DFT results

## AlNiCu4 (space group P4/mmm)
SevenNet-l3i5 (machine-learned potential) results
remark: doubtful: the cell is unstable against strain in DFT
C$_{11}$: 121.8 GPa
C$_{12}$: 139.0 GPa
C$_{13}$: 127.7 GPa
C$_{33}$: 152.1 GPa
C$_{44}$: 64.57 GPa

## PbSiC (space group #164)
HSE12s results
remark: doubtful: the cell is unstable against strain in DFT
C$_{11}$: 100.2 GPa
C$_{12}$: 36.37 GPa
C$_{13}$: 17.80 GPa
C$_{33}$: 85.03 GPa
C$_{44}$: -15.74 GPa

## InAlGe$_2$ (space group #123)
DFT-PBEsol results
C$_{11}$: 47.04 GPa
C$_{12}$: 73.40 GPa
C$_{13}$: 49.63 GPa
C$_{33}$: 67.64 GPa
C$_{44}$: 16.87 GPa

## NaIrF$_6$ (space group #166)
SevenNet-0 (machine-learned potential) results
remark: doubtful: the cell is unstable against strain in DFT
C$_{11}$: -14.55 GPa
C$_{12}$: 61.92 GPa
C$_{13}$: 20.67 GPa
C$_{33}$: 44.28 GPa
C$_{44}$: -2.27 GPa

## KTaF$_6$ (space group #225)
PET-MAD-S 1.6 (machine-learned potential) results
C$_{11}$: 48.42 GPa
C$_{12}$: 0.69 GPa
C$_{44}$: -2.34 GPa

## La$_4$Mg$_3$Ga (space group #166)
PET-OMAD-S (machine-learned potential) results
C$_{11}$: 67.56 GPa
C$_{12}$: 33.67 GPa
C$_{13}$: 16.66 GPa
C$_{33}$: 84.13 GPa
C$_{44}$: 6.86 GPa

## CaSnN2 (space group I-42d)
DFT-PBEsol results
remark: doubtful: the cell is unstable against strain in DFT
C$_{11}$: 239.7 GPa
C$_{12}$: 69.34 GPa
C$_{13}$: 80.89 GPa
C$_{33}$: 68.40 GPa
C$_{44}$: 58.39 GPa

## Rh (space group I4/mmm)
DFT-PBEsol results
remark: doubtful: the cell is unstable against strain in DFT
C$_{11}$: 224.5 GPa
C$_{12}$: 390.8 GPa
C$_{13}$: 180.1 GPa
C$_{33}$: 554.7 GPa
C$_{44}$: 165.2 GPa